orthorhombic RbYbFeSe3 in Cmcm / r2SCAN+rVV10 / energy of formation -1.4 eV/atom
tetragonal SrLa3Ge8 in P-4m2 / r²SCAN / energy of formation -0.7 eV/atom
Pt3Cu2Ag in P-3m1 / r²SCAN / energy of formation -0.1 eV/atom
orthorhombic magnesium dititanate in Cmcm / r²SCAN / energy of formation -3.2 eV/atom; vs experiment: formation enthalpy = -2509.3 kJ/mol (298 K, solution calorimetry)